First-principles data

## overall reaction MoF₆(g) + 3 HCOOH(g) → Mo(s) + 3 CO₂(g) + 6 HF(g)
r2SCAN+rVV10//rev-vdW-DF2 results
remark: this method missed its lab check, putting depositions too far uphill
reaction energy without zero-point or thermal corrections: 1.75 eV
free energy of reaction, ΔGr, at 200 °C and a partial pressure of 1 bar for each gas: -1.59 eV
free energy of reaction, ΔGr, at 300 °C and a partial pressure of 1 bar for each gas: -2.24 eV
free energy of reaction, ΔGr, at 400 °C and a partial pressure of 1 bar for each gas: -2.90 eV

## reaction Ru(CH3)Cp(CO)2(g) + 7 O2(g) → Ru(s) + 8 CO2(g) + 4 H2(g)
r2SCAN+rVV10//rev-vdW-DF2 results
remark: this method missed its lab check, putting depositions too far uphill
reaction energy without zero-point or thermal corrections: -27.98 eV
free energy of reaction, ΔGr, at 200 °C and a partial pressure of 1 bar for each gas: -30.39 eV
free energy of reaction, ΔGr, at 300 °C and a partial pressure of 1 bar for each gas: -30.79 eV
free energy of reaction, ΔGr, at 400 °C and a partial pressure of 1 bar for each gas: -31.20 eV